With DFT-PBE, we obtain for W4Ag(0 1 0) surface (space group Fmmm) (4.5 Å thin film) a surface energy of 2.32 J/m2.